crystal; symmetry; case; functional; remark; result
MgCuAs; -; (11-20) film, about 8 Å thick (on the ordered crystal's own axes), with Cd for the outermost Mg; HSE; -; calculated energy band gap 0.71 eV
CuAgMnSiS4; I-4; -; PBEsol+DMFT; -; "maximum dynamically screened moment of a d shell in the paramagnetic state 4.802 Bohr magnetons; largest instantaneous d-shell moment m_inst 4.823 Bohr magnetons"
AlIn₂N₆Sc₃; Amm2, No. 38; substitutional Pb impurity at the In site (site 2 of 2), doped with 25% lead; AM05; doubtful; "net μ_spin per cell 0.312 Bohr magnetons; maximum atom-resolved spin moment 0.062 Bohr magnetons"
Cs2Ni3Te4; Fmmm; (110) surface, 11.4 Å film; GGA-PBEsol; -; electron work function 3.20 eV
B1 CNb; -; substitutional Cu impurity at the Nb site, sublattice concentration 1/16; BEEF-vdW; -; substitution energy E_sub 4.69 eV
La6In2N; Fm-3m; (111) surface, 17.5 Å film; r2SCAN+SOC; -; electron work function 3.02 eV
CFe₂V; Pna2₁, No. 33; -; rev-vdW-DF2; -; "electronic density of states near the Fermi level (within about 0.4 eV) 0.976 states/eV per atom; spin polarisation near the Fermi level -23.20 %; maximum atom-resolved spin moment 1.469 Bohr magnetons"
PdRh; -; thin (112̄0)-oriented layer, approximately 10 Å thick, with Pt on the outermost Pd sites; GGA-PBEsol; -; electron work function 5.16 eV
BaIr₂O₉Sr₃; P3̄m1, No. 164; -; r²SCAN; -; volume per atom 15.6 Å3/atom
FGaS; Pnnm, No. 58; two-dimensional (2D) nanosheet, number of layers: 1; r2SCAN+D3(BJ); -; orientationally averaged effective hole mass (harmonic average) 0.577 m_e
AgCuW; -; thin (100)-oriented layer, ≈11-Å-thick layer; GGA-PBEsol; -; "lattice parameter a 2.720 Å; unit-cell parameter b 11.73 Å; mean nearest-neighbor separation 2.573 Å; geometric thickness (center to center of the outermost atoms) 9.594 Å"
BiCuSr; P4/nmm, No. 129; substitutional Ba impurity at the Sr site, doped with 12.5% barium; OFR2; -; electronic density of states near the Fermi level (within about 0.4 eV) 0.155 states/eV per atom
CdMg₂Te₃; Cc, No. 9; (010) surface plane, 20.5 Å thick film; r²SCAN; -; surface energy per unit area 0.33 J m⁻²
Ca2ZrPt3Ge4; P-4m2; -; HSE; -; electronic density of states near the Fermi level (within about 0.4 eV) 0.354 states/eV per atom
CoGaPtTi; I4̄m2, No. 119; (100) surface plane, 7.7 Å thick film; HSE; -; electron work function 4.22 eV
BeS₂Zn; Pmn2₁, No. 31; (010) surface plane, 14.5 Å thick film; r²SCAN; -; calculated energy band gap 3.33 eV